Computed values

rock-salt barium monoxide, under +3% shear between [001] and [110] by sX-LDA -> theoretical VBM–CBM gap 2.83 eV [measured: unstrained BaO (NaCl structure, Fm-3m): band gap = 3.98 eV (2 K, direct, at X)]
CTe2 (space group Pnma) by PBEsol+D3(BJ) -> theoretical VBM–CBM gap 1.03 eV
orthorhombic AlB5V4 (space group Amm2), P = 4.5 GPa by GGA-PBEsol -> theoretical VBM–CBM gap 0.00 eV
monoclinic STeV (space group P2/m), nonmagnetic calculation by HISS -> theoretical VBM–CBM gap 0.00 eV
tetragonal Br6K2LiSc (space group I4/m), under biaxial strain of +0.75% in the (001) plane by r2SCAN0 -> theoretical VBM–CBM gap 5.58 eV
rhombohedral HfMoSe6Zr (space group R3) by HSE06+D3(BJ) -> theoretical VBM–CBM gap 0.00 eV
MoPtTi (space group Cmmm) by HSE06 -> theoretical VBM–CBM gap 0.00 eV
cubic barium plumbate by HSE06 -> theoretical VBM–CBM gap 0.00 eV